DFT results

Calculations on a neutral Cu vacancy in Cu2MgSnS4 (Pmn21) (Cu-rich) with r2SCAN yield a formation energy of 0.74 eV.